Calculated properties

Compound, Theory, Remark, Reaction barrier measured from the adsorbed reactant [eV]
the reaction CH2CHCHCH2O* → CH2CHCHCH2* + O* on Ru(10-15), optB88-vdW//rev-vdW-DF2, the same calculation in rev-vdW-DF2 missed its lab check, 0.79